First-principles data

[r2SCAN] intermetallic ZrV8W3 (P3m1): volume = 14.6 A^3/atom
[r2SCAN+rVV10] strontium yttrium telluride (SrY4Te6) (Cmcm): volume = 31.9 A^3/atom